Computed values

## PbSiCSn (No. 25)
r²SCAN results
calculated density: 7.029 g cm⁻³
average nearest-neighbor distance ⟨dNN⟩: 2.379 Å
unit cell dimension a: 3.310 Å
cell parameter along the b axis: 3.518 Å
cell parameter along the c axis: 14.85 Å
average nearest-neighbor distance at the 4-coordinate Pb site: 3.006 Å

## ordered Sn0.8Si0.2C (No. 160)
r²SCAN+rVV10 results
calculated density: 5.744 g cm⁻³
average nearest-neighbor distance ⟨dNN⟩: 2.026 Å
unit cell dimension a: 3.304 Å
cell parameter along the c axis: 51.65 Å
average distance from the Sn site to the atoms in its nearest-neighbour shell: 2.147 Å

## Cr2MoZn12 (I4/m)
GGA-PBEsol results
calculated density: 7.769 g cm⁻³
average nearest-neighbor distance ⟨dNN⟩: 2.657 Å
unit cell dimension a: 6.006 Å
cell parameter along the c axis: 11.67 Å
average nearest-neighbor distance at the 12-coordinate Zn site: 2.708 Å

## Lu2CoCuO6 (No. 148)
r²SCAN results
calculated density: 9.123 g cm⁻³
average nearest-neighbor distance ⟨dNN⟩: 1.956 Å
unit cell dimension a: 5.376 Å
cell parameter along the c axis: 12.40 Å
average nearest-neighbor distance at the 9-coordinate Lu site: 2.483 Å